Calculated properties

[r2SCAN+rVV10 shifted to the HSE06 gap] RbLiHfSe3 [Cmcm]: calculated onset energy in excess of the band gap E_g = 0.09 eV, lowest photon energy with direct absorption coefficient α_dir ≥ 10 μm⁻¹ = 2.64 eV, absorption coefficient at 589 nm from direct transitions = 4.8 per μm, ideal PCE at 0.5 μm absorber thickness (direct transitions only) = 22.1 %
[r2SCAN+U shifted to the HSE06 gap] Li4FeWTe2O12 [P1]: calculated onset energy in excess of the band gap E_g = 0.10 eV, lowest photon energy with direct absorption coefficient α_dir ≥ 10 μm⁻¹ = 3.36 eV, absorption coefficient at 589 nm from direct transitions = 5.5 per μm, ideal PCE at 0.5 μm absorber thickness (direct transitions only) = 26.3 %
[r2SCAN+rVV10 shifted to the HSE06 gap] C15H9ClN4O [P-1]: calculated onset energy in excess of the band gap E_g = 0.04 eV, lowest photon energy with direct absorption coefficient α_dir ≥ 10 μm⁻¹ = 2.72 eV, absorption coefficient at 589 nm from direct transitions = 0.00 per μm, ideal PCE at 0.5 μm absorber thickness (direct transitions only) = 7.6 %
[r2SCAN shifted to the HSE06 gap] Ce2Cu2O2TeSe [P4mm]: calculated onset energy in excess of the band gap E_g = 0.18 eV, lowest photon energy with direct absorption coefficient α_dir ≥ 10 μm⁻¹ = 2.76 eV, absorption coefficient at 589 nm from direct transitions = 0.00 per μm, ideal PCE at 0.5 μm absorber thickness (direct transitions only) = 13.2 %
[r2SCAN shifted to the HSE06 gap] Ba3ZnRu2O9 [P-3m1]: calculated onset energy in excess of the band gap E_g = 0.25 eV, lowest photon energy with direct absorption coefficient α_dir ≥ 10 μm⁻¹ = 2.91 eV, absorption coefficient at 589 nm from direct transitions = 0.00 per μm, ideal PCE at 0.5 μm absorber thickness (direct transitions only) = 7.3 %
[r2SCAN shifted to the HSE06 gap + SOC] Li2TlInTe4 [I-4]: calculated onset energy in excess of the band gap E_g = 0.08 eV, lowest photon energy with direct absorption coefficient α_dir ≥ 10 μm⁻¹ = 2.02 eV, absorption coefficient at 589 nm from direct transitions = 15 per μm, ideal PCE at 0.5 μm absorber thickness (direct transitions only) = 29.8 %
[r2SCAN shifted to the HSE06 gap] HgZnS2 [Pna21]: calculated onset energy in excess of the band gap E_g = 0.04 eV, lowest photon energy with direct absorption coefficient α_dir ≥ 10 μm⁻¹ = 3.05 eV, absorption coefficient at 589 nm from direct transitions = 4.8 per μm, ideal PCE at 0.5 μm absorber thickness (direct transitions only) = 27.0 %
[r2SCAN+rVV10 shifted to the HSE06 gap] Pb2SICl [P3m1]: calculated onset energy in excess of the band gap E_g = 0.49 eV, lowest photon energy with direct absorption coefficient α_dir ≥ 10 μm⁻¹ = 3.27 eV, absorption coefficient at 589 nm from direct transitions = 0.00 per μm, ideal PCE at 0.5 μm absorber thickness (direct transitions only) = 5.3 %
[r2SCAN+rVV10 shifted to the HSE06 gap] Rb3PbGe2Cl9 [P-3m1]: calculated onset energy in excess of the band gap E_g = 0.04 eV, lowest photon energy with direct absorption coefficient α_dir ≥ 10 μm⁻¹ = 2.59 eV, absorption coefficient at 589 nm from direct transitions = 5.3 per μm, ideal PCE at 0.5 μm absorber thickness (direct transitions only) = 28.4 %
[r2SCAN+U shifted to the HSE06 gap] Fe21O23 [P1]: calculated onset energy in excess of the band gap E_g = 0.04 eV, lowest photon energy with direct absorption coefficient α_dir ≥ 10 μm⁻¹ = 3.45 eV, absorption coefficient at 589 nm from direct transitions = 4.1 per μm, ideal PCE at 0.5 μm absorber thickness (direct transitions only) = 26.4 %
[r2SCAN+rVV10 shifted to the HSE06 gap] CsHg2AlSe4 [I222]: calculated onset energy in excess of the band gap E_g = 0.51 eV, lowest photon energy with direct absorption coefficient α_dir ≥ 10 μm⁻¹ = 3.43 eV, absorption coefficient at 589 nm from direct transitions = 0.00 per μm, ideal PCE at 0.5 μm absorber thickness (direct transitions only) = 8.0 %
[r2SCAN+U shifted to the HSE06 gap] Sr3TiVO7 [I4mm]: calculated onset energy in excess of the band gap E_g = 2.22 eV, lowest photon energy with direct absorption coefficient α_dir ≥ 10 μm⁻¹ = 4.45 eV, absorption coefficient at 589 nm from direct transitions = 0.00 per μm, ideal PCE at 0.5 μm absorber thickness (direct transitions only) = 0.6 %